First-principles data

When MnCo<sub>5</sub>Al<sub>4</sub> (space group R-3m, no. 166) is calculated with r2SCAN, the D<sub>calc</sub> is 6.66 g/cm3, the energy above the lowest-energy combination of other phases is 12 meV/atom, the cohesive energy (E<sub>coh</sub>) is 4.58 eV/atom and the DOS(E<sub>F</sub>) is 0.46 per eV per atom.

When Dy<sub>5</sub>Zn<sub>3</sub> (space group P4/mmm, no. 123) is calculated with r2SCAN, the D<sub>calc</sub> is 8.44 g/cm3, the energy above the lowest-energy combination of other phases is 28 meV/atom and the DOS(E<sub>F</sub>) is 1.00 per eV per atom.

We ran r2SCAN on zinc telluride (space group F-43m, no. 216) and found that its D<sub>calc</sub> is 5.60 g/cm3, its energy above the lowest-energy combination of other phases is -403 meV/atom and its cohesive energy (E<sub>coh</sub>) is 2.43 eV/atom. As measured, it has a density of 5.636 g/cm³ (300 K) and a cohesive energy of 2.25 eV per atom (298 K).

When LiB6C (space group Amm2) is calculated with r2SCAN, the D<sub>calc</sub> is 2.34 g/cm3, the energy above the lowest-energy combination of other phases is -35 meV/atom and the cohesive energy (E<sub>coh</sub>) is 6.07 eV/atom.

We ran r2SCAN on barium cobalt arsenate (space group R-3, no. 148) and found that its D<sub>calc</sub> is 5.21 g/cm3, its energy above the lowest-energy combination of other phases is 1 meV/atom and its cohesive energy (E<sub>coh</sub>) is 4.81 eV/atom.

When VCoB<sub>3</sub> (space group Cmcm, no. 63) is calculated with r²SCAN+rVV10, the D<sub>calc</sub> is 6.17 g/cm3, the energy above the lowest-energy combination of other phases is -4 meV/atom, the cohesive energy (E<sub>coh</sub>) is 6.38 eV/atom and the DOS(E<sub>F</sub>) is 0.33 per eV per atom.

We ran r²SCAN+U on MgV<sub>2</sub>O<sub>5</sub> (space group Cmcm, no. 63) and found that its D<sub>calc</sub> is 3.39 g/cm3.

When MnHf3S8 (space group R-3m) is calculated with r²SCAN+rVV10, the D<sub>calc</sub> is 5.36 g/cm3, the energy above the lowest-energy combination of other phases is 58 meV/atom and the cohesive energy (E<sub>coh</sub>) is 5.51 eV/atom.